[ωB97M-V/SMD//B3LYP-D4] fourth intermediate in the aqueous cleavage of the Si-N bond of SiF3-NHSiH3 (a cluster model of silicon nitride) by NH2OH (by its O), 3 further explicit waters, etchant at 1 mol/L, associative path; at this point: adduct: Wiberg index of the scissile Si–N bond to the leaving group = 0.43, IAO charge on the central Si atom = 1.93 e, intrinsic atomic orbital (IAO) charge of the departing nitrogen = -0.94 e
[ωB97M-V/SMD//B3LYP-D4] first transition state in the aqueous cleavage of the Si-N bond of Si(NH2)3-NH2 (a cluster model of silicon nitride) by HF with H3PO4, 3 further explicit waters, etchant at 1 mol/L, its parts already together, associative path; at this point: Si-F forms: Wiberg index of the scissile Si–N bond to the leaving group = 0.56, IAO charge on the central Si atom = 1.79 e, intrinsic atomic orbital (IAO) charge of the departing nitrogen = -0.80 e, Wiberg index for the partially formed Si-F bond = 0.14
[ωB97M-V/SMD//B3LYP-D4] first transition state in the aqueous cleavage of the Si-N bond of Si(NH2)3-NH2 (a cluster model of silicon nitride) by water (helped by ethylenediamine), 3 further explicit waters, etchant at 1 mol/L, associative path; at this point: Si-O forms and H transfer: Wiberg index of the scissile Si–N bond to the leaving group = 0.71, IAO charge on the central Si atom = 1.69 e, intrinsic atomic orbital (IAO) charge of the departing nitrogen = -1.00 e, Wiberg index for the partially formed Si-O bond = 0.35
[ωB97M-V/SMD//B3LYP-D4] third transition state in the aqueous cleavage of the Si-N bond of Si(NH2)(OH)2-NHSiH3 (a cluster model of silicon nitride) by acid hydrolysis with H3O⁺, 3 further explicit waters, etchant at 1 mol/L, associative path; at this point: H transfer: Wiberg index of the scissile Si–N bond to the leaving group = 0.61, IAO charge on the central Si atom = 1.83 e, intrinsic atomic orbital (IAO) charge of the departing nitrogen = -1.08 e